Computed values

With HSE06 hybrid DFT, we obtain for C6H5O7PSSn2 [P-1] a calculated min. direct gap of 4.27 eV, a calculated E_g^SOC of 4.18 eV and a calculated direct gap E_g,dir with spin-orbit coupling included of 4.26 eV.

With HSE06 hybrid DFT, we obtain for orthorhombic La4CoO8 [Cmmm] a calculated min. direct gap of 2.51 eV.

Calculations on triclinic C26H26N2O3S [P1] with HSE06 hybrid DFT yield a calculated min. direct gap of 2.30 eV and a calculated E_g^SOC of 2.25 eV.

With HSE06 hybrid DFT, we obtain for rhombohedral AcAlH6 [R-3m] a calculated min. direct gap of 4.46 eV, a calculated E_g^SOC of 3.53 eV and a calculated direct gap E_g,dir with spin-orbit coupling included of 4.46 eV.

With r2SCAN+U, we obtain for trigonal CaBiPuO6 [P-31c] a calculated min. direct gap of 1.97 eV and a calculated E_g^SOC of 1.66 eV.

Calculations on Ag3RuO4 [P-1] with r2SCAN meta-GGA yield a calculated min. direct gap of 0.57 eV.

With HSE06 hybrid DFT, we obtain for rhombohedral lithium indium diselenide [R-3m] a calculated min. direct gap of 1.87 eV and a calculated E_g^SOC of 1.58 eV. Measurements on LiInSe2 (Pna21) find a band gap of 2.86 eV. Measurements on LiInSe2 (orthorhombic, Pna21) find a band gap of 2.86 eV (direct).

With HSE06 hybrid DFT, we obtain for NaLi2ScBr6 [C2] a calculated min. direct gap of 4.67 eV, a calculated E_g^SOC of 4.41 eV and a calculated direct gap E_g,dir with spin-orbit coupling included of 4.55 eV.